Simulation summary

Crystal	Space group	Method	Result
MgVSiO5	Cc	r2SCAN+U	electron effective mass 3.10 m_e
Ba2SrBi2	P4/mbm	r2SCAN+rVV10	density of states at the Fermi level 0.081 per eV per atom